Calculated properties

compound; symmetry; case; method; computed band gap [eV]
SnSi₃C₂Ge₂; Pm; +1.6% biaxial strain in the (010) plane, other dimensions held; DFT-PBEsol; 0.0